According to SevenNet-0 (machine-learned potential), Cu2Mn2AsSb (space group P2_1/m) has a volume of 15.9 A^3/atom.
According to r2SCAN+D4, In2SSe2 (space group P3m1) (at 3 GPa) has a volume of 23.3 A^3/atom.